Calculated properties

Calculations on the (100) surface of Pd7SnGe2 (I4/mmm) (4.0 Å film) with HSE yield an electron work function of 4.8 eV.
Calculations on a (0 0 1)-oriented surface of TmAgSe2 (P2_12_12_1, No. 19) (6.8 Å thick) with GGA-PBEsol yield an electron work function of 5.8 eV.
Calculations on a nanosheet of WTe2 (tungsten telluride) (P-6m2, No. 187) (2-layer slab) with HISS yield an ionization energy of 5.0 eV.
Calculations on Cd4ZnS4Te (R3m) with Stillinger-Weber (force field) (remark: without LO-TO splitting) yield a highest optical phonon frequency at Γ of 436 cm⁻¹.